First-principles data

According to DD-r²SCAN, the Ga_{Zn}–v_{O} complex in wurtzite ZnO (total magnetic moment 0 μB for q = +3 and 1 μB for q = +2, metastable configuration at q = +3) (remark: one charge is never the lowest (negative U); the pair isn't bound at some charges; such barriers missed their lab check, and real ones can be far lower) has a ΔEb for hole capture, q = +2 (classical, from potential energy curves along the configuration coordinate) of 0.01 eV.
According to hybrid DFT (HSE06), a Cuᵢ center in corundum (Al₂O₃) (total magnetic moment 1 μB for q = +2 and 0 μB for q = +1) (remark: such barriers missed their lab check, and real ones can be far lower) has a classical barrier to electron trapping by the defect in charge state +2, from configuration-coordinate curves of 2.44 eV, a Marcus electron-capture barrier, q = +2 of 2.43 eV and a ΔEb for h⁺ capture (Marcus), initial charge state +1 of 0.30 eV.
At the HISS level, the Sr_{Hf}–Liᵢ complex in m-HfO₂ (total magnetic moment 1 μB for q = 0 and 0 μB for q = -1, metastable configuration at q = -1) (remark: one charge is never the lowest (negative U); the host also self-traps holes; such barriers missed their lab check, and real ones can be far lower) shows a ΔEb for hole capture, q = -1 (classical, from potential energy curves along the configuration coordinate) of 0.00 eV and a ΔEb for h⁺ capture (Marcus), initial charge state -1 of 0.01 eV.
According to DD-r²SCAN, S on O's site next to a vacancy of Ga in beta-Ga2O3 (space group C2/m) (on the Ga site with 4 O neighbours at a mean 1.84 Å and the O site with 3 Ga neighbours at a mean 1.91 Å, net spin 1 μB at charge -2 and 0 μB at charge -3) (remark: one charge is never the lowest (negative U); the host also self-traps holes; from an extrapolated curve; such barriers missed their lab check, and real ones can be far lower) has a ΔEb for hole capture, q = -3 (classical, from potential energy curves along the configuration coordinate) of 2.20 eV.